{"formula": "Ba-Au-In compound BaAu3In3", "sg": "Pmmn, No. 59", "case": "(121) face", "xc": "r2SCAN+rVV10", "E_vac − E_F [eV]": 3.7}
{"formula": "zirconium germanide (Zr3Ge2)", "sg": "P4/mbm, No. 127", "case": "(100) face", "xc": "r2SCAN+rVV10", "E_vac − E_F [eV]": 3.7}
{"formula": "Er-Tl compound ErTl7", "sg": "P4/mmm, No. 123", "case": "(113) face", "xc": "r2SCAN+rVV10", "E_vac − E_F [eV]": 3.8}
{"formula": "hafnium niobium antimonide (HfNb4Sb4)", "sg": "I4/m, No. 87", "case": "(110) face", "xc": "PBEsol", "E_vac − E_F [eV]": 4.2}
{"formula": "SrAcIn", "sg": "P63/mmc", "case": "(10-13) surface", "xc": "r²SCAN", "E_vac − E_F [eV]": 2.8}
{"formula": "Sr-Au-Sn compound Sr3Au8Sn3", "sg": "Pnnm, No. 58", "case": "(231) face", "xc": "r²SCAN", "E_vac − E_F [eV]": 3.8}
{"formula": "nickel vanadium telluride (NiVTe2)", "sg": "P-3m1, No. 164", "case": "(01-12) face", "xc": "r²SCAN", "E_vac − E_F [eV]": 4.8}
{"formula": "GdNi2", "sg": "Fd-3m", "case": "(311) surface", "xc": "r²SCAN", "E_vac − E_F [eV]": 3.4}
{"formula": "V5SiC2", "sg": "Immm, No. 71", "case": "(013) face", "xc": "r²SCAN", "E_vac − E_F [eV]": 3.8}
{"formula": "Mo2RhB2", "sg": "Pnnm", "case": "(210) surface", "xc": "r²SCAN", "E_vac − E_F [eV]": 4.3}
{"formula": "Mg-Ir-Cu compound Mg2IrCu3", "sg": "R-3m, No. 166", "case": "(11-23) face", "xc": "PBEsol", "E_vac − E_F [eV]": 4.2}
{"formula": "La-Ni-Cu compound LaNi3Cu2", "sg": "P6/mmm, No. 191", "case": "(20-21) face, NSP calculation", "xc": "r²SCAN", "E_vac − E_F [eV]": 3.8}
{"formula": "β-ditantalum nitride", "case": "(11-21) face", "xc": "r²SCAN", "E_vac − E_F [eV]": 4.2}
{"formula": "Sr-Au-Al compound Sr3Au3Al2", "sg": "Cmcm, No. 63", "case": "(041) face", "xc": "r²SCAN", "E_vac − E_F [eV]": 2.6}
{"formula": "ErPt2Cu", "sg": "P4/mmm", "case": "(211) surface", "xc": "r²SCAN", "E_vac − E_F [eV]": 4.0}
{"formula": "barium magnesium silicide (BaMg4Si3)", "sg": "P4/mmm, No. 123", "case": "(113) face", "xc": "PBEsol", "E_vac − E_F [eV]": 3.6}
{"formula": "Ba-Cu-In compound BaCu2In5", "sg": "Immm, No. 71", "case": "(121) face", "xc": "r²SCAN", "E_vac − E_F [eV]": 3.7}
{"formula": "Gd-Zn compound GdZn3", "sg": "Pnma, No. 62", "case": "(112) face", "xc": "r²SCAN", "E_vac − E_F [eV]": 3.7}
{"formula": "scandium nitride (Sc6N5)", "sg": "C2/m, No. 12", "case": "(10-1) face", "xc": "r2SCAN+rVV10", "E_vac − E_F [eV]": 2.6}
{"formula": "ZrTi2", "sg": "P6/mmm", "case": "(10-12) surface", "xc": "r²SCAN", "E_vac − E_F [eV]": 3.6}
{"formula": "strontium copper arsenide (Sr2Cu6As5)", "sg": "I4/mmm, No. 139", "case": "(107) face", "xc": "r²SCAN", "E_vac − E_F [eV]": 4.0}
{"formula": "In-Sn-Bi compound InSn2Bi", "sg": "Pmmn, No. 59", "case": "(001) face", "xc": "r2SCAN+rVV10", "E_vac − E_F [eV]": 4.1}
{"formula": "calcium rhodium silicide (CaRh2Si)", "sg": "Pnma, No. 62", "case": "(101) face", "xc": "r²SCAN", "E_vac − E_F [eV]": 2.8}
{"formula": "LuNiBC", "sg": "P4/nmm, No. 129", "case": "(110) face, NSP calculation", "xc": "r²SCAN", "E_vac − E_F [eV]": 3.7}
{"formula": "ScC (scandium monocarbide)", "sg": "Pnma, No. 62", "case": "(210) face", "xc": "r²SCAN", "E_vac − E_F [eV]": 3.5}
{"formula": "Y-Ir-Al compound Y2Ir2Al", "sg": "Immm, No. 71", "case": "(013) face", "xc": "r²SCAN", "E_vac − E_F [eV]": 3.5}
{"formula": "hafnium titanium carbide (HfTi2C3)", "sg": "Immm, No. 71", "case": "(103) face", "xc": "r²SCAN", "E_vac − E_F [eV]": 4.4}
{"formula": "ordered TiGe1.5Si0.5", "sg": "Pmma, No. 51", "case": "(102) face", "xc": "r²SCAN", "E_vac − E_F [eV]": 4.8}
{"formula": "FeCo6", "sg": "R-3", "case": "(0001) surface", "xc": "r²SCAN", "E_vac − E_F [eV]": 5.1}
{"formula": "CaNi5B2", "sg": "Immm", "case": "(011) surface, no spin", "xc": "r²SCAN", "E_vac − E_F [eV]": 2.7}
{"formula": "Ti-Au-Be compound Ti2AuBe2", "sg": "P4/mbm, No. 127", "case": "(111) face", "xc": "r²SCAN", "E_vac − E_F [eV]": 4.2}
{"formula": "hafnium titanium antimonide (HfTiSb)", "sg": "Pnma, No. 62", "case": "(210) face", "xc": "r²SCAN", "E_vac − E_F [eV]": 3.9}